Simulation summary

Sc4SbS2 (Cmcm, orthorhombic)
functional: r²SCAN
S NQCC (absolute value): 2.80 MHz
highest-frequency S NQR line: 1.60 MHz

Ag5RhY6 (Cmmm, orthorhombic)
functional: r²SCAN
mean atoms-in-molecules (AIM) charge on Y: 1.59 e
mean atoms-in-molecules (AIM) charge on Rh: -2.16 e
mean atoms-in-molecules (AIM) charge on Ag: -1.48 e

CuCaK2Br5 (Cmc2_1, orthorhombic)
functional: r²SCAN+rVV10
energy spacing of the two uppermost valence bands: 0.00 eV

Ba2AsTe4 (P21/m)
functional: r²SCAN+rVV10
nearest-neighbour As–Te distance: 2.59 angstrom
nearest-neighbour Ba–As distance: 3.43 angstrom
nearest-neighbour Ba–Te distance: 3.47 angstrom

C15H15N3S (P-1)
functional: r²SCAN+rVV10
electron band mass: 2.50 m_e

ZrScSeS (R3m, rhombohedral)
functional: r²SCAN
real dielectric function ε1(633 nm): -3.9
Im(ε) at 633 nm: 17

Ni5FeAs (P4/mmm, tetragonal)
functional: r²SCAN
maximum ρλ over the transport axes: 31.0 ×10⁻¹⁶ Ω m²

Ru3Mn (Pmmn, orthorhombic)
functional: r²SCAN
mean atoms-in-molecules (AIM) charge on Mn: 0.68 e
mean atoms-in-molecules (AIM) charge on Ru: -0.23 e